Calculated properties

formula & system & method & remark & result \\
\hline
the reaction Si3H8* → SiH3SiH2SiH2* + H* on Si-terminated C54-TiSi2(111) & - & harmonic transition-state theory on optB88-vdW//rev-vdW-DF2 & the same calculation in rev-vdW-DF2 missed its lab check on barriers; it probably has a faster way to split & log10 of the forward rate constant in s⁻¹ (200 °C) 10.1; log10 of the forward rate constant in s⁻¹ (300 °C) 10.6; log10 of the forward rate constant in s⁻¹ (400 °C) 10.9; log10 of the backward rate constant in s⁻¹ (300 °C, per site at unit coverages) 8.0; log10 of the reaction probability per collision from the gas (300 °C) -1.4 \\
Mo(C$_{6}$H$_{6}$)$_{2}$* → Mo(C$_{6}$H$_{6}$)* + C$_{6}$H$_{6}$* on Mo(110) precovered with 11.4 H atoms/nm² & slab cell with a surface area of 1.75 nm² & harmonic transition-state theory on rev-vdW-DF2 & this method missed its lab check on clean surfaces' barriers; DFT didn't follow the whole path; may be too fast, as any rise to the separated fragments isn't counted & log10 of the forward rate constant in s⁻¹ (200 °C) 0.5; log10 of the forward rate constant in s⁻¹ (300 °C) 2.5; log10 of the forward rate constant in s⁻¹ (400 °C) 3.9 \\
decomposition of adsorbed Ir(PF$_{3}$)$_{2}$ to adsorbed Ir(PF$_{3}$) and adsorbed PF$_{3}$ on Al/Ir-terminated IrAl(110) & - & harmonic transition-state theory on optB88-vdW//rev-vdW-DF2 & the same calculation in rev-vdW-DF2 missed its lab check on barriers; an earlier saddle may be higher & log10 of the forward rate constant in s⁻¹ (200 °C) -0.8; log10 of the forward rate constant in s⁻¹ (300 °C) 1.5; log10 of the forward rate constant in s⁻¹ (400 °C) 3.1; log10 of the backward rate constant in s⁻¹ (300 °C, per site at unit coverages) 2.5 \\
C2* decomposition to 2 C* over Mo$_{3}$Si(110) with Si termination & - & harmonic transition-state theory on rev-vdW-DF2 & this method missed its lab check on barriers & log10 of the forward rate constant in s⁻¹ (200 °C) -4.6; log10 of the forward rate constant in s⁻¹ (300 °C) -1.5; log10 of the forward rate constant in s⁻¹ (400 °C) 0.6; log10 of the backward rate constant in s⁻¹ (300 °C, per site at unit coverages) 10.4 \\